{"compound": "Sr8Cu7Pd", "space_group": "Amm2", "system": "close pair", "method": "AM05", "D(E) averaged from about 0.4 eV below to about 0.4 eV above EF [states/eV per atom]": 0.527}
{"compound": "CuPtSb", "space_group": "#64", "method": "HISS", "D(E) averaged from about 0.4 eV below to about 0.4 eV above EF [states/eV per atom]": 0.288}
{"compound": "ScAg2Zn", "space_group": "#99", "system": "neutral scandium on the zinc site, supercell of 32 atoms", "method": "HSE06", "D(E) averaged from about 0.4 eV below to about 0.4 eV above EF [states/eV per atom]": 0.434}
{"compound": "Sn4Si4CGe7", "space_group": "#6", "system": "neutral tin vacancy (site 2 of 4), supercell of 32 atoms", "method": "rMS-RPBEl", "D(E) averaged from about 0.4 eV below to about 0.4 eV above EF [states/eV per atom]": 0.214}
{"compound": "Zr3Ti4NiSi8", "space_group": "Pm", "method": "GGA-PBEsol", "remark": "doubtful: the average over energy may be far from the value at the Fermi level itself, and can even change the other way", "D(E) averaged from about 0.4 eV below to about 0.4 eV above EF [states/eV per atom]": 0.480}
{"compound": "Heusler HfNi2Sn", "system": "tungsten-on-hafnium substitution, 1 of 8 replaced", "method": "MS-B86bl", "D(E) averaged from about 0.4 eV below to about 0.4 eV above EF [states/eV per atom]": 0.459}
{"compound": "Mo3VS4Te4", "space_group": "#6", "system": "iodine-on-tellurium substitution (site 3 of 4), 1 of 8 replaced", "method": "r2SCAN+D3(BJ)", "D(E) averaged from about 0.4 eV below to about 0.4 eV above EF [states/eV per atom]": 0.403}
{"compound": "CaNb3O8", "space_group": "#8", "system": "neutral native niobium interstitial, supercell of 36 atoms", "method": "HSE06", "D(E) averaged from about 0.4 eV below to about 0.4 eV above EF [states/eV per atom]": 0.258}
{"compound": "FePd3", "space_group": "#194", "system": "molybdenum-on-iron substitution, 1 of 6 replaced", "method": "HSE06", "D(E) averaged from about 0.4 eV below to about 0.4 eV above EF [states/eV per atom]": 0.305, "spin polarization near EF [%]": -3.32, "total magnetization of the cell [μ_B]": 22.53, "largest local spin magnetic moment μ_spin [μ_B]": 3.893}
{"compound": "Mo3ReS4Se4", "space_group": "#25", "system": "neutral selenium vacancy (next to 3 Mo), supercell of 24 atoms", "method": "HSE06+D3(BJ)", "D(E) averaged from about 0.4 eV below to about 0.4 eV above EF [states/eV per atom]": 0.218}
{"compound": "MnPt2Ni4", "space_group": "#2", "method": "r²SCAN", "D(E) averaged from about 0.4 eV below to about 0.4 eV above EF [states/eV per atom]": 0.838, "spin polarization near EF [%]": -60.01, "largest local spin magnetic moment μ_spin [μ_B]": 3.949}
{"compound": "Y2MnNi3Ga4", "space_group": "#115", "system": "neutral gallium vacancy (site 2 of 3), supercell of 30 atoms", "method": "LDA", "D(E) averaged from about 0.4 eV below to about 0.4 eV above EF [states/eV per atom]": 0.701, "spin polarization near EF [%]": -6.87, "largest local spin magnetic moment μ_spin [μ_B]": 3.567}
{"compound": "Sc2ZrNi4Si4", "space_group": "#71", "system": "germanium-on-silicon substitution (9-fold site), 25% Ge doping", "method": "WC", "D(E) averaged from about 0.4 eV below to about 0.4 eV above EF [states/eV per atom]": 0.518}
{"compound": "Mg2Pt3Si", "space_group": "#166", "system": "neutral magnesium on the silicon site, supercell of 24 atoms", "method": "r²SCAN", "D(E) averaged from about 0.4 eV below to about 0.4 eV above EF [states/eV per atom]": 0.225}
{"compound": "Y3PdAl5", "space_group": "P31m", "method": "TPSS", "D(E) averaged from about 0.4 eV below to about 0.4 eV above EF [states/eV per atom]": 0.348}
{"compound": "Sr4Au3Bi", "space_group": "#139", "system": "neutral strontium vacancy, supercell of 32 atoms", "method": "r²SCAN", "D(E) averaged from about 0.4 eV below to about 0.4 eV above EF [states/eV per atom]": 0.421}
{"compound": "TaMoN", "space_group": "#129", "system": "hafnium-on-molybdenum substitution, 1 of 8 replaced", "method": "mBEEF", "D(E) averaged from about 0.4 eV below to about 0.4 eV above EF [states/eV per atom]": 0.311}
{"compound": "Ti3Rh3Pt3CuPd2", "space_group": "#2", "method": "AM05", "D(E) averaged from about 0.4 eV below to about 0.4 eV above EF [states/eV per atom]": 0.544}
{"compound": "L12 TiCo3", "space_group": "Pm-3m", "system": "Re substituting for Ti, 1 in 8", "method": "r²SCAN", "remark": "doubtful", "D(E) averaged from about 0.4 eV below to about 0.4 eV above EF [states/eV per atom]": 0.818, "spin polarization near EF [%]": -74.54, "total magnetization of the cell [μ_B]": 19.54, "largest local spin magnetic moment μ_spin [μ_B]": 1.250}
{"compound": "LaZnAsN", "space_group": "#186", "system": "neutral nitrogen vacancy, supercell of 32 atoms", "method": "r²SCAN", "D(E) averaged from about 0.4 eV below to about 0.4 eV above EF [states/eV per atom]": 0.604}
{"compound": "Ti2MoCo", "space_group": "P4/mmm", "method": "LDA (VWN)", "D(E) averaged from about 0.4 eV below to about 0.4 eV above EF [states/eV per atom]": 0.978, "largest local spin magnetic moment μ_spin [μ_B]": 0.000}
{"compound": "FeSi", "space_group": "Pm-3m", "system": "Co substituting for Fe, 1 in 16", "method": "r2SCAN+rVV10", "D(E) averaged from about 0.4 eV below to about 0.4 eV above EF [states/eV per atom]": 0.227, "spin polarization near EF [%]": 37.36, "total magnetization of the cell [μ_B]": 1.678, "largest local spin magnetic moment μ_spin [μ_B]": 0.915}
{"compound": "La4Ga3Sn", "space_group": "#25", "system": "germanium-on-gallium substitution (site 1 of 3), 1 of 12 replaced", "method": "GGA-PBEsol", "D(E) averaged from about 0.4 eV below to about 0.4 eV above EF [states/eV per atom]": 0.967}
{"compound": "Co2ZrSi2", "space_group": "#139", "system": "magnesium-on-cobalt substitution, 1 of 10 replaced", "method": "r²SCAN", "D(E) averaged from about 0.4 eV below to about 0.4 eV above EF [states/eV per atom]": 0.520}